Q: What does r2SCAN give for Lu3Ni25 (space group P3m1)?
A: The volumetric mass density is 9.69 g cm⁻³, the formation energy ΔE_cp relative to the most competing phases is 40 meV/atom, the E_coh per atom is 4.77 eV/atom and the density of states at the Fermi energy is 1.05 per eV per atom.

Task: estimate the r2SCAN result for tetragonal SrLaTl2 (space group P4/mmm).
Answer: volumetric mass density 8.15 g cm⁻³, formation energy ΔE_cp relative to the most competing phases 6 meV/atom, E_coh per atom 2.99 eV/atom and density of states at the Fermi energy 0.61 per eV per atom